Calculated properties

According to PBEsol on r2SCAN geometries, an Li atom occupying an Zr site in amorphous Ru$_{50}$Zr$_{50}$ (averaged over the different sites) (remark: not checked against measurements; a learned potential made the glass; only 1 site gave a value; sites were chosen for an easy hop of the host's atom) has a binding energy to a neighbouring Zr vacancy (positive if they attract) of -0.03 eV. According to PBEsol on r2SCAN geometries, Re on Zr's site in amorphous ZrB2 (mean over sites) (remark: not checked against measurements; a learned potential made the glass; sites were chosen for an easy hop of the host's atom) has a binding energy to a neighbouring Zr vacancy (positive if they attract) of 0.15 eV.